{"compound": "a 6-atom Sn cluster on Ir(111)", "system": "lowest form found, unreacted with the surface", "method": "PBEsol", "remark": "the same calculation in r2SCAN+rVV10 missed its lab check; a larger cell may hold a lower, longer shape", "binding energy per atom against isolated adatoms (positive if bound) [eV]": 0.04, "energy to detach one atom as an isolated adatom [eV]": 0.02, "energy to split into adsorbed clusters of 4 and 2 atoms [eV]": -0.05, "energy to split into adsorbed clusters of 3 and 3 atoms [eV]": -0.10}
{"compound": "Nb_4 cluster on monolayer MoSe2", "system": "best structure from the search, no reaction with the substrate", "method": "HSE06+D3(BJ)//r²SCAN+rVV10", "remark": "the same calculation in r2SCAN+rVV10 missed its lab check", "binding energy per atom against isolated adatoms (positive if bound) [eV]": 1.67, "binding energy per atom against free atoms (positive if bound) [eV]": 4.11}
{"compound": "GaAs(110)-supported Fe_2 cluster (bare support)", "system": "best structure from the search, no reaction with the substrate", "method": "r²SCAN+rVV10", "remark": "this method missed its lab check; an atom lies within the surface; rests on an intact structure that is metastable against reacting with the surface; the flat form isn't level", "binding energy per atom against isolated adatoms (positive if bound) [eV]": 0.20, "energy to detach one atom as an isolated adatom [eV]": 0.40, "energy per atom relative to the bulk metal [eV]": 1.89, "binding energy per atom against free atoms (positive if bound) [eV]": 3.00}
{"compound": "cluster of 6 Ru atoms on the bare monoclinic WO3(001) surface", "system": "best structure from the search, no reaction with the substrate", "method": "rev-vdW-DF2", "remark": "the same calculation in r2SCAN+rVV10 missed its lab check", "binding energy per atom against isolated adatoms (positive if bound) [eV]": 1.56, "energy per atom relative to the bulk metal [eV]": 2.00, "binding energy per atom against free atoms (positive if bound) [eV]": 5.16, "energy to split into adsorbed clusters of 4 and 2 atoms [eV]": 2.71, "energy to split into adsorbed clusters of 3 and 3 atoms [eV]": 4.85}
{"compound": "4-atom Zn cluster on the Cu(111) surface", "system": "best structure from the search, no reaction with the substrate", "method": "RPBE", "remark": "the same calculation in r2SCAN+rVV10 missed its lab check; a larger cell may hold a lower, longer shape", "binding energy per atom against isolated adatoms (positive if bound) [eV]": -0.01, "energy to detach one atom as an isolated adatom [eV]": -0.10, "energy per atom relative to the bulk metal [eV]": 0.03, "binding energy per atom against free atoms (positive if bound) [eV]": 0.71, "energy to split into adsorbed clusters of 2 and 2 atoms [eV]": 0.10}
{"compound": "6-atom Nb cluster on the Ti(0001) surface", "system": "best structure from the search, no reaction with the substrate", "method": "r²SCAN+rVV10", "remark": "this method missed its lab check; the slab's magnetism may be an artefact", "binding energy per atom against isolated adatoms (positive if bound) [eV]": 0.75, "energy to detach one atom as an isolated adatom [eV]": 1.05, "energy per atom relative to the bulk metal [eV]": 0.82, "binding energy per atom against free atoms (positive if bound) [eV]": 5.94, "energy to split into adsorbed clusters of 4 and 2 atoms [eV]": 1.05, "energy to split into adsorbed clusters of 3 and 3 atoms [eV]": 1.01}
{"compound": "cluster of 4 Nb atoms on the bare monoclinic HfO2(-111) surface", "system": "best structure from the search, no reaction with the substrate", "method": "rev-vdW-DF2", "remark": "the same calculation in r2SCAN+rVV10 missed its lab check; rests on an intact structure that is metastable against reacting with the surface", "binding energy per atom against isolated adatoms (positive if bound) [eV]": 2.33, "energy to detach one atom as an isolated adatom [eV]": 2.84}
{"compound": "a 2-atom Sb cluster on W(110), with half a layer of O in threefold hollows (2×1)", "system": "lowest form found, unreacted with the surface", "method": "PBEsol", "remark": "the same calculation in r2SCAN+rVV10 missed its lab check", "binding energy per atom against isolated adatoms (positive if bound) [eV]": -0.04, "energy to detach one atom as an isolated adatom [eV]": -0.08, "binding energy per atom against free atoms (positive if bound) [eV]": 3.66}